Task: estimate the DFT (r2SCAN) result for an O atom (bonded to 1 In, 2 Ga and 1 Zn; 3.93 Å from the defect) at interstitial H (charge -1; as H on metal; nearest metals In at 1.8 Å, Zn at 1.9 Å, Zn at 2.1 Å, Zn at 2.3 Å and In at 3.2 Å) in amorphous InGaZnO4 (cooled at 3 K/ps) (remark: such values missed their lab check; a learned potential made the glass; usually not the lowest form at this charge; includes a lasting rearrangement of the glass).
Answer: ¹⁷O QCC (C_Q) -3.29 MHz and quadrupolar asymmetry 0.65